Calculated properties

Formula & Space group & Theory & Mean atomic volume [Å3/atom] \\
\hline
CuMgBeInTe4 & No. 82 & r2SCAN+rVV10 & 28.6 \\